Calculated properties

We ran DFT (LDA) on a Bi$_{Te}$ center in Ag$_2$CdSiSe$_2$Te$_2$ (#42) (site fraction 1/8) (remark: doubtful: it includes the strain energy of another functional's geometry) and found that its substitution energy is 1.1 eV.
We ran DFT-r2SCAN on the Ta$_2$VC$_2$(11$\bar{2}$0) surface (#166) (6.1 Å thick film) and found that its work function is 3.6 eV.
When a neutral Al-on-Se antisite (site 1 of 4) in GaAl4Se7 (Pmn21) (24-atom cell, from the pure elements) is calculated with DFT (LDA) (remark: doubtful: it includes the strain energy of another functional's geometry), the defect formation energy is 1.6 eV.
We ran DFT-PBEsol on the BaCaZnBi$_2$(100) surface (#36) (7.1 Å thick film) and found that its calculated band gap is 0.2 eV.
We ran r²SCAN+D4 on Ga$_2$PAs (#11) and found that its volume is 21 Å³ per atom.
We ran LDA+SOC on WMoSe$_3$Te (#164) and found that its calculated widest gap near the Fermi level is 0.643 eV and its calculated gap between filled and empty levels is 0.643 eV.
We ran DFT-r2SCAN on the (101) surface of Ca4SnP (P4/mmm) (16.4 Å film) and found that its work function is 2.0 eV.
When the MoCr(311) surface (#227) (3.6 Å thick film) is calculated with DFT-HSE06 (remark: doubtful), the calculated band gap is 0.0 eV.
When Na$_3$AgAu$_2$C$_6$ (#12) is calculated with HSEsol, the mean electron mass is 0.29 electron masses.
We ran r²SCAN+D3(BJ)-ATM on the Sc$_2$InAlN$_4$(110) surface (#123) (8.9 Å thick film) and found that its surface energy is 1.2 J/m².
When the RuPS(100) surface (#14) (10.7 Å thick film) is calculated with DFT-HSE06, the calculated smallest direct gap is 1.067 eV.
We ran DFT-HSE06 on a C$_{O}$ center (site 3 of 4) in calcium monoaluminate (#11) (C doping level: 6.25%) and found that its calculated widest gap near the Fermi level is 2.499 eV, its calculated gap between filled and empty levels is 2.499 eV, its net spin moment of the cell is 2 μB and its largest spin moment on one atom is 1.081 μB.
When the (100) surface of In2GaP2Sb (I-4m2) (8.4 Å film) is calculated with DFT-HSE06, the calculated band gap is 1.1 eV.
We ran BLYP on an Ag$_{Ir}$ center in IrRhCoAl$_3$ (#99) (site fraction 1/4) and found that its density of states within about 0.4 eV of the Fermi level is 0.364 states/eV per atom, its spin polarisation near the Fermi level is 10.62 %, its net spin moment of the cell is 2.122 μB and its largest spin moment on one atom is 0.550 μB.
We ran DFT-r2SCAN on Cs$_2$MgPb (#63) and found that its lattice constant a is 12.27 Å, its lattice constant b is 9.163 Å and its lattice constant c is 6.984 Å.
When a Bi$_{Ge}$ center in PdGeS$_3$ (#12) (site fraction 1/6) is calculated with DD-r²SCANH, the calculated gap between filled and empty levels is 1.087 eV, the net spin moment of the cell is 1 μB and the largest spin moment on one atom is 0.258 μB.
When a V$_{Sn}^{0}$ center in Rb$_2$ThSnS$_4$ (#10) (32-atom supercell, referenced to the pure elements) is calculated with DFT-PBEsol, the defect formation energy is 2.0 eV.
We ran DFT-r2SCAN on the (110) surface of IrAu8 (I4/mmm) (6.1 Å film) and found that its calculated band gap is 0.0 eV.
We ran DFT-HSE06 on a Li$_{Ti}$ center in corundum-type dititanium trioxide (#167) (site fraction 1/16) (remark: doubtful: a missing or small moment may come from starting with too little spin, or none) and found that its density of states within about 0.4 eV of the Fermi level is 0.153 states/eV per atom.
We ran PET-MAD-S 1.6+D3(BJ) (machine-learned potential) on the MgHg$_2$Te$_3$(010) surface (#44) (20.6 Å thick film) and found that its surface energy is 0.3 J/m².
We ran r²SCAN+rVV10 on a V$_{Te}^{0}$ center (site 5 of 10) in Ge$_4$Bi$_3$InTe$_{10}$ (#6) (36-atom supercell, referenced to the pure elements) and found that its defect formation energy is 1.5 eV.
We ran DFT (LDA) on a Zn$_{Si}$ center in zirconium silicon sulfide (#129) (site fraction 1/8) (remark: doubtful: it includes the strain energy of another functional's geometry) and found that its substitution energy is 0.8 eV.
We ran DFT-HSE06 on the Sc$_3$Au$_2$Cu(101) surface (#123) (9.4 Å thick film) and found that its work function is 3.6 eV.
When a Zn$_{Sr}^{0}$ center in SrY$_3$Zn$_4$ (#123) (32-atom supercell, referenced to the pure elements) is calculated with r²SCAN+SOC (remark: doubtful: it includes the strain energy of another functional's geometry), the defect formation energy is 0.8 eV.